DFT results

| crystal | case | functional | remark | work function of the uncoated surface [eV] |
|---|---|---|---|---|
| clean Ir(111) single-crystal surface | ordered monolayer of the thiol C7H8S (R-SH → RS* + ½ H2, R = benzyl), Γ = 5.24 molecules nm⁻², 2/cell | optB88-vdW on rev-vdW-DF2 geometries | not checked against measurements; noisy by about 0.05 eV | 5.77 |